DFT results

According to MACE-MPA-0 (machine-learned potential), As2PSb3Sc6 (C2/m) has a bulk modulus of 74 GPa. At the MACE-MPA-0 (machine-learned potential) level, Al3AsN2 (Cmc21) shows a bulk modulus of 145 GPa. According to DFT-r2SCAN, Al3GeSc2Si (Cm) has a bulk modulus of 98 GPa. At the DFT-PBEsol level, Mg2Pt3Si (R-3m) shows a bulk modulus of 167 GPa. At the DFT-r2SCAN level, Ag7Cu2 (C2/m) shows a bulk modulus of 111 GPa. At the DFT-PBEsol level, F3In2 (C2/m) shows a bulk modulus of 36 GPa. According to PET-OMat-S (machine-learned potential), AuPtW (P4/nmm) has a bulk modulus of 196 GPa. According to HSE12s, Al4AuCuSc6 (I4/mmm) has a bulk modulus of 87 GPa. According to DFT-PBEsol, AgFRaS (P4/nmm) has a bulk modulus of 59 GPa. According to PET-MAD-S 1.6 (machine-learned potential), InAu3Sn (Pmmn) has a bulk modulus of 78 GPa. According to MACE-MPA-0 (machine-learned potential), Mn8P2Sb5As (Cm) (remark: doubtful) has a bulk modulus of 63 GPa. At the EAM (force field) level, Fe3PdPt2 (P2/m) shows a bulk modulus of 201 GPa. According to SevenNet-0 (machine-learned potential), Pt3Si2Sr (P63/mmc) has a bulk modulus of 122 GPa. According to PET-OMat-S (machine-learned potential), CoPtW (Imm2) has a bulk modulus of 257 GPa. According to DFT-PBEsol, AuClCsRb (R3m) has a bulk modulus of 13 GPa. At the PET-OMAD-S (machine-learned potential) level, Cu2ZrS3 (C2/m) shows a bulk modulus of 55 GPa. At the MACE-MPA-0 (machine-learned potential) level, BiMg4O12P2Sb (Amm2) shows a bulk modulus of 82 GPa. According to optB88-vdW, Pd2Ta (I4/mmm) has a bulk modulus of 211 GPa. According to SevenNet-l3i5 (machine-learned potential), Cd2Hg2S3Se (Pm) has a bulk modulus of 50 GPa. According to MACE-MPA-0 (machine-learned potential), Mg2NiRhSb2 (Ibam) has a bulk modulus of 68 GPa. At the PET-MAD-S 1.6 (machine-learned potential) level, Al3AsSb2 (P63mc) shows a bulk modulus of 56 GPa. According to DFT-HSE06, Mg2SSe (Fmm2) has a bulk modulus of 40 GPa. At the PET-OMAD-S (machine-learned potential) level, SnSi3C (Cm) shows a bulk modulus of 85 GPa. According to SevenNet-0 (machine-learned potential), Pb2Sn2Ta11Ti (C2) has a bulk modulus of 174 GPa. According to MEAM (force field), Cr4Fe (C2/m) has a bulk modulus of 190 GPa. According to SevenNet-0 (machine-learned potential), Cu2MoPt3 (P4/mmm) has a bulk modulus of 225 GPa. According to rev-vdW-DF2, B5GaN6 (P-62m) has a bulk modulus of 129 GPa. At the r2SCAN+D3(BJ) level, HfSe2 (C2/m) shows a bulk modulus of 34 GPa. According to DFT-PBEsol, CaPRu (P4/nmm) has a bulk modulus of 59 GPa. According to SevenNet-l3i5+D3(BJ) (machine-learned potential), AcOSbSe2 (P4/nmm) has a bulk modulus of 67 GPa. According to PET-OMAD-S (machine-learned potential), HfTiV10 (C2/m) has a bulk modulus of 149 GPa. According to PET-OMat-S (machine-learned potential), C2MoV (P-3m1) has a bulk modulus of 304 GPa.